Task: estimate the r2SCAN+rVV10 result for the band of the Si-O stretch of OH bonded to Si (mixed with the motion of the slab's own bonds; the higher in wavenumber of 2 such; one mode per cell) at the reacting site before the step O-H* + SiPh(OMe)3 → O-SiPh(OMe)2* + MeOH on amorphous SiO2 with 4.1 OH per nm² (1.5 nm² cell) (remark: such values missed their lab check in r2SCAN+rVV10; one small patch, and a learned potential made the glass).
Answer: ω_harm 964 cm-1 and ω_harm (D in place of H) 944 cm-1

Task: estimate the PBEsol at r2SCAN's lattice result for substitutional bismuth adjacent to interstitial hydrogen in Si (charge 0, C3v symmetry, local vibrational mode: the highest of 2, mainly a stretch of Si-H).
Answer: harmonic frequency calculated in the 64-atom host supercell with one k-point 1665 cm-1